Computed values

Pd6MnSc in P4/mmm, No. 123 | HSE12s | mean density of states in a window of roughly ±0.2 eV centred on EF 0.475 states/eV per atom | spin polarisation in the vicinity of the Fermi level -34.30 % | maximum spin magnetic moment on a single atom 4.540 Bohr magnetons
BiCu in Pmma, No. 51, under biaxial strain of +2% in the (001) plane, other dimensions fixed | r²SCAN+D3(BJ) | E_strain 8.461 meV per atom | mean biaxial stress (tension positive) 3.263 GPa
ordered Ta0.5Nb0.5PtSe3Te in P3m1, No. 156 | rev-vdW-DF2 | mean density of states in a window of roughly ±0.4 eV centred on EF 0.361 states/eV per atom
ordered Sr2Mg0.5Zn0.5Sb2 in Cm, No. 8 | HSE06 hybrid DFT | calculated band gap 1.18 eV
CaI2 in Pnma, No. 62 | HSE06 hybrid DFT | lattice parameter along the a axis 15.38 Å | cell parameter along the b axis 4.595 Å | unit cell dimension c 7.361 Å | ρ_calc 3.752 g/cm^3 | mean nearest-neighbour distance 3.143 Å [lab value: CaI2 (P-3m1): density = 3.956 g/cm³]
Y4SnS7 in P-3m1, No. 164, P = 0.5 GPa | DFT-LDA | cell volume per atom 23.5 Å³/atom
AlFe14Mn in Cmmm, No. 65 | DFT (PBEsol) | net magnetization 1.88 Bohr magnetons per atom
Sb4S2TeSeCl4 in Cm, No. 8 | HSE06+D3 | calculated smallest direct gap 2.119 eV
Cu6AgNi in P2/m, No. 10 | DFT (PBEsol) (remark: without LO-TO splitting) | highest optical phonon frequency at Γ 278 1/cm
Ga4NiMn in P4/mmm, No. 123 | r2SCAN meta-GGA | cell volume per atom 15.1 Å³/atom
ordered Hg0.5Mg0.5Se0.5Te0.5 in P-4m2, No. 115 | PET-OMat-S (machine-learned potential) | formation enthalpy -0.60 eV atom⁻¹
MgV2Se4 in Fd-3m | r2SCAN meta-GGA | mean density of states in a window of roughly ±0.4 eV centred on EF 0.668 states/eV per atom | spin polarisation in the vicinity of the Fermi level 99.32 % | maximum spin magnetic moment on a single atom 2.010 Bohr magnetons
SnHgCu2S2Te2 in Fmm2, No. 42 | DFT (PBEsol) | mean density of states in a window of roughly ±0.2 eV centred on EF 0.118 states/eV per atom
AlYC in Cmcm, No. 63 | HISS | mean density of states in a window of roughly ±0.2 eV centred on EF 0.085 states/eV per atom
Mg5MnS6 in C2/m | r2SCAN meta-GGA | net magnetization 0.42 Bohr magnetons per atom
C10H14MgN4O8 in P-1 | CAM-B3LYP | calculated smallest direct gap 8.079 eV
ordered Fe3Sn0.5Si0.5 in R-3m, No. 166 | LAK (remark: doubtful) | formation enthalpy 0.11 eV atom⁻¹
ScCuSe2 in P3m1, No. 156 | HSE06 hybrid DFT | electron effective mass m* 0.69 m_0
CClN in I4mm, No. 107, P = 2 GPa | HSE06+D3 | calculated smallest direct gap 6.481 eV | optical transition energy (median) 10.86 eV
GaIn5P4Sb2 in Pmm2, No. 25, -1.6% isotropic strain within the (010) plane | HSE06 hybrid DFT | calculated smallest direct gap 0.538 eV
C4H10N2O4 in Pccn, No. 56, -2% isotropic strain within the (010) plane | r²SCAN+D3(BJ) | electron effective mass m* 3.18 m_0
COTe in R3m, No. 160 | mTASK | calculated smallest direct gap 4.434 eV
Ga3Ir5 in Cmmm, No. 65 | MACE-MPA-0 (machine-learned potential) | lowest zone-centre optic mode frequency (negative when imaginary) -29.95 1/cm
Ba2MgMoO6 in Fm-3m | PET-OMat-S (machine-learned potential) | cell volume per atom 13.7 Å³/atom
Pd2W3 in I4/mmm, No. 139 | SCAN | mean density of states in a window of roughly ±0.2 eV centred on EF 0.685 states/eV per atom
InSbS2 in R3m, No. 160 | r²SCAN+rVV10 | cell volume per atom 25.6 Å³/atom
Ni3Pd3Co4 in P3m1, No. 156, uniaxial ε_[11-20] = +2%, ε⊥ = 0 | BEEF-vdW | net magnetization 0.99 Bohr magnetons per atom
CoCu3 in Immm, No. 71 | r2SCAN meta-GGA | cell volume per atom 11.5 Å³/atom
PtVTiS6 in Cm, No. 8, -2% isotropic strain within the (010) plane | BEEF-vdW | maximum spin magnetic moment on a single atom 1.030 Bohr magnetons | E_strain 3.861 meV per atom | mean biaxial stress (tension positive) -1.399 GPa
HCl in Fm-3m, No. 225, P = 1.5 GPa | r²SCAN-L | reflectance (589 nm) 38.24 % | index of refraction at 589 nm 3.743 | imaginary part of the refractive index at 589 nm 1.322 | index of refraction at 193 nm 0.090 | imaginary part of the refractive index at 193 nm 1.017
RbAuF4 in P4/mmm, at 2.5 GPa | r2SCAN meta-GGA (remark: doubtful) | shortest Au nearest-neighbour distance 1.973 Å
TaNi2LaO6 in R3, No. 146 | CHGNet 0.3.0 (machine-learned potential) | cell volume per atom 12.1 Å³/atom